First-principles data

Gd-doped monoclinic ZrO₂ (P21/c) with Gd on 12.5% of cation sites and charge-compensating vacancies on 3.12% of O sites, epitaxially strained to the (111) plane of the polar phase at +2% biaxial strain, in its own lowest-energy orientation, single Zr₂₈Gd₄O₆₂ SQS | r²SCAN+rVV10 (remark: not checked against measurements) | shortest edge of the pseudocubic cell: 5.052 Å | middle edge of the pseudocubic cell: 5.180 Å | longest edge of the pseudocubic cell: 5.367 Å
antipolar orthorhombic (Pbca) Hf0.5Zr0.5O2 with In on 12.5% of the cation sites and compensating vacancies on 3.12% of the O sites, stress-free, one quasi-random Hf14Zr14In4O62 cell | DFT-LDA (remark: not checked against measurements) | shortest edge of the pseudocubic cell: 5.006 Å | middle edge of the pseudocubic cell: 5.025 Å | longest edge of the pseudocubic cell: 5.189 Å
HfO₂ + 3.12 at.% Ba (cation basis), orthorhombic Pbca, antipolar, with 1.56% of O sites empty to balance the dopant charge, epitaxially strained to the (111) plane of the polar phase at 0% biaxial strain, in its own lowest-energy orientation, single Hf₃₁BaO₆₃ SQS | r²SCAN+rVV10 (remark: not checked against measurements) | shortest edge of the pseudocubic cell: 5.010 Å | middle edge of the pseudocubic cell: 5.080 Å | longest edge of the pseudocubic cell: 5.249 Å